Simulation summary

a-Hf2Si2O5N2, reaction Hf-O + NH3 → Hf-NH2 + H-O of one molecule with one Hf-O bond, at one 2.03 Å bond picked as typical, with the attacked Hf bonded to 5 O and 1 N, and the leaving O to 1 Si and 2 Hf at angles of 84° and 131° to the bond, in the product
functional: r2SCAN+rVV10
remark: a learned potential made the glass; other bonds change too; the attacked bond doesn't fully break
Bader charge of the attacked Hf: 2.62 e
Bader charge of the leaving O: -1.48 e
Bader charge of the molecule's N: -1.36 e
Bader charge of the transferred H: 0.66 e